Compound & Space group & Case & Method & Remark & ΔE_sub [eV] \\
\hline
C15 Cr2Nb & Fd-3m, #227 & Ir substituting for Cr (Ir_Cr), 1 in every 16 substituted & LDA & doubtful: it includes the strain energy of another functional's geometry & -0.85 \\
AuAg3In & R3m & Zn substituting for In, 1 in 7 & r2SCAN & doubtful & -0.24 \\
ZnBa3N2O & P4/mmm, #123 & P substituting for N (P_N), 1 in every 8 substituted & PET-OMat-S+D3(BJ) (machine-learned potential) & - & -0.03 \\
Cs3SbTe3 & R3m, #160 & Pb substituting for Sb (Pb_Sb), 1 in every 4 substituted & LDA & doubtful: it includes the strain energy of another functional's geometry & 0.53 \\
BeRbCl3 & C2/m, #12 & F substituting for Cl (F_Cl) (4-fold site), 1 in every 18 substituted & r2SCAN & - & -2.08 \\
Na3GaF6 & R-3 & Ge substituting for Ga, 1 in 4 & PET-OMat-S (machine-learned potential) & - & 2.34 \\
cubic Laves phase Co2Ti & - & Mg substituting for Co (Mg_Co), 1 in every 16 substituted & LDA & doubtful: it includes the strain energy of another functional's geometry & 1.83 \\
Pb2SeTe & Pmmn, #59 & Sb substituting for Te (Sb_Te), 1 in every 8 substituted & PBEsol & - & 1.10 \\
Mg2RhAl4Ge2 & C2/m & In substituting for Al, 1 in 16 & HSE06 & doubtful: it includes the strain energy of another functional's geometry & 0.90 \\
TaIrZn2 & F-43m & Cu substituting for Zn (next to 4 Ir and 4 Zn), 1 in 16 & PBEsol & - & 0.50 \\
LaRh6Se8 & R-3 & P substituting for Se (3-fold site), 1 in 16 & MACE-MPA-0 (machine-learned potential) & - & -0.26 \\
SnCu3 & P63/mmc, #194 & Fe substituting for Sn (Fe_Sn), 1 in every 6 substituted & HSE06 & - & 0.81 \\